Computed values

We ran rev-vdW-DF2 on a single W adatom on Si(111), with one Cl on each top Si atom (remark: the same calculation in r2SCAN+rVV10 missed its lab check on metal adatoms) and found that its E_ad, free-atom reference (negative for exothermic adsorption) is -4.674 eV.
When a single Co adatom on bare AlN(10-10) is calculated with r2SCAN+rVV10 (remark: this method missed its lab check on metal adatoms; functionals disagree on its spin), the E_ad, free-atom reference (negative for exothermic adsorption) is -2.722 eV.
When a single Bi adatom on Ni(111) is calculated with r2SCAN+rVV10 (remark: this method missed its lab check on metal adatoms), the E_ad, free-atom reference (negative for exothermic adsorption) is -3.815 eV.
When an isolated Cu adatom on Rh(111) under 1.5% biaxial compressive strain is calculated with RPBE (remark: the same calculation in r2SCAN+rVV10 missed its lab check on metal adatoms), the E_ad, free-atom reference (negative for exothermic adsorption) is -2.573 eV.